With WC, we obtain for InAl2As2Sb (I-4m2) (on the lattice of GaAl2As2Sb) a calculated Eg of 0.8 eV.